First-principles data

amorphous form of GaF3, reaction Ga* + 3 F* + Hhfac(g) → Ga vacancy + GaF2(hfac)(g) + HF(g) at a top Ga atom (originally bonded to 5 F), 1.39 nm² surface cell
functional: rev-vdW-DF2//r2SCAN+rVV10
remark: r2SCAN+rVV10 missed its lab check on which materials etch; one site of one small amorphous model
overall reaction energy per atom removed: 1.77 eV